DFT results

crystal & space group & method & result \\
\hline
monoclinic Pa$_2$Pu$_3$ZrN$_6$ & C2/m, monoclinic & r²SCAN & number of electrons in occupied 5f states per Pu atom 5.2; centre of gravity of the occupied Pu 5f states with respect to the Fermi energy -1.23 eV; number of electrons in occupied 4d states per Zr atom 2.2; centre of gravity of the occupied Zr 4d states with respect to the Fermi energy -3.35 eV; number of electrons in occupied 2p states per N atom 3.8; centre of gravity of the occupied N 2p states with respect to the Fermi energy -3.97 eV \\
orthorhombic NaAlOS & Pmc2$_1$, orthorhombic & r²SCAN & number of electrons in occupied 3p states per Al atom 1.1; centre of gravity of the occupied Al 3p states with respect to the top of the valence band -4.85 eV; number of electrons in occupied 2p states per O atom 5.3; centre of gravity of the occupied O 2p states with respect to the top of the valence band -2.84 eV; number of electrons in occupied 3p states per S atom 5.0; centre of gravity of the occupied S 3p states with respect to the top of the valence band -1.37 eV \\
Ta2WRu5B2 & P4/mbm & r²SCAN & number of electrons in occupied 2p states per B atom 2.5; centre of gravity of the occupied B 2p states with respect to the Fermi energy -5.07 eV \\
triclinic C$_8$H$_{18}$Cl$_6$N$_{10}$P$_6$ & P$\bar{1}$, triclinic & r2SCAN+rVV10 & number of electrons in occupied 2p states per C atom 3.0; centre of gravity of the occupied C 2p states with respect to the top of the valence band -4.78 eV; number of electrons in occupied 1s states per H atom 0.7; centre of gravity of the occupied H 1s states with respect to the top of the valence band -4.88 eV; number of electrons in occupied 3p states per P atom 1.5; centre of gravity of the occupied P 3p states with respect to the top of the valence band -6.51 eV \\
Pt2ZrIn & P63/mmc & r²SCAN & number of electrons in occupied 5d states per Pt atom 8.9; centre of gravity of the occupied Pt 5d states with respect to the Fermi energy -3.59 eV; number of electrons in occupied 4d states per Zr atom 2.8; centre of gravity of the occupied Zr 4d states with respect to the Fermi energy -2.66 eV; number of electrons in occupied 5s states per In atom 1.2; centre of gravity of the occupied In 5s states with respect to the Fermi energy -6.52 eV \\
tetragonal Ti$_4$NbNi$_4$P$_4$ & I4/m, tetragonal & r²SCAN & number of electrons in occupied 3d states per Ti atom 3.0; centre of gravity of the occupied Ti 3d states with respect to the Fermi energy -2.24 eV; number of electrons in occupied 4d states per Nb atom 4.5; centre of gravity of the occupied Nb 4d states with respect to the Fermi energy -2.30 eV; number of electrons in occupied 3d states per Ni atom 8.9; centre of gravity of the occupied Ni 3d states with respect to the Fermi energy -2.39 eV \\
RhIr3Si4 & Pm & r²SCAN & number of electrons in occupied 4d states per Rh atom 8.4; centre of gravity of the occupied Rh 4d states with respect to the Fermi energy -3.30 eV; number of electrons in occupied 5d states per Ir atom 8.1; centre of gravity of the occupied Ir 5d states with respect to the Fermi energy -3.72 eV; number of electrons in occupied 3p states per Si atom 2.7; centre of gravity of the occupied Si 3p states with respect to the Fermi energy -4.81 eV \\
Ba2(OH)2ICl & P3m1 & r²SCAN & number of electrons in occupied 5p states per I atom 5.7; centre of gravity of the occupied I 5p states with respect to the top of the valence band -0.92 eV; number of electrons in occupied 3p states per Cl atom 5.8; centre of gravity of the occupied Cl 3p states with respect to the top of the valence band -2.33 eV \\
orthorhombic Y$_2$PtSb & Amm2, orthorhombic & r2SCAN+rVV10 & number of electrons in occupied 5p states per Sb atom 3.8; centre of gravity of the occupied Sb 5p states with respect to the Fermi energy -3.39 eV \\
monoclinic Nb$_9$Te$_2$S$_3$ & P2$_1$/m, monoclinic & r²SCAN & number of electrons in occupied 4d states per Nb atom 4.3; centre of gravity of the occupied Nb 4d states with respect to the Fermi energy -2.41 eV; number of electrons in occupied 5s states per Te atom 1.7; centre of gravity of the occupied Te 5s states with respect to the Fermi energy -12.15 eV; number of electrons in occupied 5p states per Te atom 4.1; centre of gravity of the occupied Te 5p states with respect to the Fermi energy -3.90 eV \\
monoclinic Rb$_2$Al$_2$O(BO$_3$)$_2$ & P2$_1$/c, monoclinic & r²SCAN & number of electrons in occupied 2p states per O atom 5.1; centre of gravity of the occupied O 2p states with respect to the top of the valence band -2.45 eV \\
tetragonal TaVCrRu & P4mm, tetragonal & r²SCAN & number of electrons in occupied 5d states per Ta atom 3.9; centre of gravity of the occupied Ta 5d states with respect to the Fermi energy -3.00 eV; number of electrons in occupied 3d states per V atom 3.8; centre of gravity of the occupied V 3d states with respect to the Fermi energy -2.26 eV; number of electrons in occupied 3d states per Cr atom 5.3; centre of gravity of the occupied Cr 3d states with respect to the Fermi energy -1.80 eV \\
orthorhombic Ca$_2$Au$_3$Al$_4$Ge$_2$ & Cmmm, orthorhombic & r²SCAN & number of electrons in occupied 4p states per Ge atom 3.3; centre of gravity of the occupied Ge 4p states with respect to the Fermi energy -3.09 eV \\
La8Co2N & C2/m & r²SCAN & number of electrons in occupied 5d states per La atom 2.2; centre of gravity of the occupied La 5d states with respect to the Fermi energy -1.36 eV; number of electrons in occupied 4f states per La atom 0.2; centre of gravity of the occupied La 4f states with respect to the Fermi energy -1.30 eV; number of electrons in occupied 3d states per Co atom 7.9; centre of gravity of the occupied Co 3d states with respect to the Fermi energy -1.58 eV \\
monoclinic C$_2$H$_6$NO$_4$RbS$_2$ & P2$_1$/c, monoclinic & r2SCAN+rVV10 & number of electrons in occupied 4p states per Rb atom 6.0; centre of gravity of the occupied Rb 4p states with respect to the top of the valence band -8.30 eV; number of electrons in occupied 2p states per C atom 3.4; centre of gravity of the occupied C 2p states with respect to the top of the valence band -4.44 eV; number of electrons in occupied 2p states per O atom 4.9; centre of gravity of the occupied O 2p states with respect to the top of the valence band -2.72 eV \\
CoNiSb4 & P2/m & r²SCAN & number of electrons in occupied 5p states per Sb atom 3.3; centre of gravity of the occupied Sb 5p states with respect to the Fermi energy -3.25 eV \\
orthorhombic LaCoGe & Pnma, orthorhombic & r²SCAN & number of electrons in occupied 5d states per La atom 2.4; centre of gravity of the occupied La 5d states with respect to the Fermi energy -2.39 eV; number of electrons in occupied 4f states per La atom 0.2; centre of gravity of the occupied La 4f states with respect to the Fermi energy -1.56 eV; number of electrons in occupied 3d states per Co atom 7.8; centre of gravity of the occupied Co 3d states with respect to the Fermi energy -1.99 eV \\
tetragonal CePdGa$_6$ & P4/mmm, tetragonal & r²SCAN & number of electrons in occupied 5d states per Ce atom 2.1; centre of gravity of the occupied Ce 5d states with respect to the Fermi energy -2.75 eV; number of electrons in occupied 4f states per Ce atom 1.2; centre of gravity of the occupied Ce 4f states with respect to the Fermi energy -0.41 eV; number of electrons in occupied 4d states per Pd atom 9.2; centre of gravity of the occupied Pd 4d states with respect to the Fermi energy -4.02 eV \\
Cs2RbMgCl5 & Immm & r2SCAN+rVV10 & number of electrons in occupied 5p states per Cs atom 6.0; centre of gravity of the occupied Cs 5p states with respect to the top of the valence band -6.30 eV; number of electrons in occupied 4p states per Rb atom 6.0; centre of gravity of the occupied Rb 4p states with respect to the top of the valence band -8.75 eV; number of electrons in occupied 3p states per Cl atom 5.8; centre of gravity of the occupied Cl 3p states with respect to the top of the valence band -1.00 eV \\
hexagonal NiIr$_3$ & P$\bar{6}$m2, hexagonal & r²SCAN & number of electrons in occupied 3d states per Ni atom 8.7; centre of gravity of the occupied Ni 3d states with respect to the Fermi energy -2.21 eV; number of electrons in occupied 5d states per Ir atom 7.9; centre of gravity of the occupied Ir 5d states with respect to the Fermi energy -4.03 eV \\
monoclinic Nb$_2$RhIrGe$_2$ & Pm, monoclinic & r²SCAN & number of electrons in occupied 4d states per Nb atom 4.1; centre of gravity of the occupied Nb 4d states with respect to the top of the valence band -2.26 eV; number of electrons in occupied 4d states per Rh atom 8.2; centre of gravity of the occupied Rh 4d states with respect to the top of the valence band -3.12 eV; number of electrons in occupied 5d states per Ir atom 7.9; centre of gravity of the occupied Ir 5d states with respect to the top of the valence band -3.28 eV \\
EuRe2O8 & P-3m1 & r2SCAN+rVV10 & number of electrons in occupied 2p states per O atom 4.7; centre of gravity of the occupied O 2p states with respect to the top of the valence band -5.85 eV \\
Mg2Ag8In & Imm2 & r²SCAN & number of electrons in occupied 4d states per Ag atom 9.9; centre of gravity of the occupied Ag 4d states with respect to the Fermi energy -5.03 eV; number of electrons in occupied 5s states per In atom 1.5; centre of gravity of the occupied In 5s states with respect to the Fermi energy -5.68 eV; number of electrons in occupied 5p states per In atom 2.7; centre of gravity of the occupied In 5p states with respect to the Fermi energy -2.86 eV \\
CaZnVF6 & P-31c & r2SCAN+U & number of electrons in occupied 3d states per Zn atom 10; centre of gravity of the occupied Zn 3d states with respect to the top of the valence band -6.63 eV; number of electrons in occupied 3d states per V atom 3.4; centre of gravity of the occupied V 3d states with respect to the top of the valence band -0.72 eV; number of electrons in occupied 2p states per F atom 5.7; centre of gravity of the occupied F 2p states with respect to the top of the valence band -6.31 eV \\